Calculated properties

r2SCAN+rVV10//rev-vdW-DF2 gives Ru(CH2CHCHCH2)(PhEt) adsorbed on Ru(0001) precovered with 7.5 CO per nm² (1.59 nm² cell, PhEt: ethylbenzene) (remark: the same calculation in rev-vdW-DF2 missed its lab check on clean surfaces; an adsorbate's ring lies on the surface, and has nearly left its metal; an adsorbed state may be short-lived) an adsorption energy (negative if bound) of -2.68 eV. r2SCAN+rVV10 gives MoO2Cl2 on Ge(111) whose top Ge atoms each carry one Cl (coverage 0.80 per nm², intact) (remark: not checked against measurements) an adsorption energy (negative if bound) of -0.30 eV. rev-vdW-DF2 predicts that Al(CH3)F2 adsorbed on Al-terminated D023-ZrAl3(110) (remark: this method missed its lab check) has an adsorption energy (negative if bound) of -1.99 eV and a formation energy (against Al(s), CH4(g), HF(g) and H2(g)) of -4.05 eV. optB88-vdW//rev-vdW-DF2 gives CH3 adsorbed on Al/Ir-terminated IrAl(110) precovered with 9.8 Al per nm² (1.02 nm² cell) (remark: the same calculation in rev-vdW-DF2 missed its lab check on clean surfaces; the search may have missed a lower arrangement of the layer) an adsorption energy (negative if bound) of -2.90 eV and a change in adsorption energy from the clean surface (positive if weaker) of -0.91 eV. HSE06-D3//r2SCAN+rVV10 gives InMe3 adsorbed on AlN(10-10), with one F on each top Al and one H on each top N (coverage 1.08 per nm², intact) (remark: not checked against measurements) an adsorption energy (negative if bound) of -0.84 eV. optB88-vdW//rev-vdW-DF2 gives Al(CH3)3 adsorbed on Mo(321) with a precoverage of 3.0 (CH3)3CN nm⁻² (1.67 nm² cell) (remark: the same calculation in rev-vdW-DF2 missed its lab check on clean surfaces; it may split as it lands; the layer has a lower arrangement that the search missed; the search may have missed a lower arrangement of the layer) an adsorption energy (negative if bound) of -1.21 eV. rev-vdW-DF2 predicts that SiH4 adsorbed on Si-terminated PtSi(011) (axes b < a < c) precovered with 4.4 PF3 per nm² (1.58 nm² cell) (remark: this method missed its lab check on clean surfaces; the layer rearranges into a lower form than its reference; the search may have missed a lower arrangement of the layer) has an adsorption energy (negative if bound) of -0.23 eV and a change in adsorption energy from the clean surface (positive if weaker) of -0.01 eV. rev-vdW-DF2 predicts that MoCl5 adsorbed on Si-terminated Mo3Si(110) precovered with 17.7 Mo per nm² (1.35 nm² cell) (remark: this method missed its lab check on clean surfaces; an adsorbed state may be short-lived; it may split as it lands) has an adsorption energy (negative if bound) of -8.12 eV.